Simulation summary

ThFe<sub>4</sub>Al<sub>8</sub> (space group I4/mmm, No. 139)
functional: r2SCAN meta-GGA
electric field gradient V<sub>zz</sub> at Th: 24.2 ×10²¹ V/m²
Th quadrupolar asymmetry parameter η<sub>Q</sub>: 0.00
abs(C<sub>Q</sub>) for Th: 1820 MHz
highest zero-field quadrupole resonance frequency of the Th nuclei: 546 MHz
electric field gradient V<sub>zz</sub> at Fe: -2.27 ×10²¹ V/m²
Fe quadrupolar asymmetry parameter η<sub>Q</sub>: 0.32